Calculated properties

The (001) surface of V2Cl [C222] (5.7 Å film) was studied in PBE, where its mean density of states in a window of roughly ±0.2 eV centred on E_F equals 2.430 states/eV per atom.
Within PBE, ordered PdGe0.5Si0.5(100) surface [Pmn21, orthorhombic] (film thickness 3.5 Å) is found to have a mean density of states in a window of roughly ±0.2 eV centred on E_F of 0.278 states/eV per atom.
ordered Hf0.5Ti0.5N(001) surface [Pmmn, orthorhombic] (film thickness 10.5 Å) was studied in PBE, where its mean density of states in a window of roughly ±0.2 eV centred on E_F equals 0.428 states/eV per atom.
The (001) surface of tetragonal WSi2 [I4/mmm] (15.6 Å film) was studied in r2SCAN+SOC, where its mean density of states in a window of roughly ±0.2 eV centred on E_F equals 0.270 states/eV per atom.
Within r2SCAN, the (100) surface of Ni2GeSi [P21] (13.6 Å film) is found to have a mean density of states in a window of roughly ±0.2 eV centred on E_F of 0.356 states/eV per atom.
Within PBE, α-tungsten diphosphide is found to have a mean density of states in a window of roughly ±0.2 eV centred on E_F of 0.264 states/eV per atom.
Within r2SCAN, Si4C [R3m, rhombohedral] is found to have a mean density of states in a window of roughly ±0.2 eV centred on E_F of 0.087 states/eV per atom.
Within PBE, YScAs2 [P4/mmm, tetragonal] is found to have a mean density of states in a window of roughly ±0.2 eV centred on E_F of 0.117 states/eV per atom.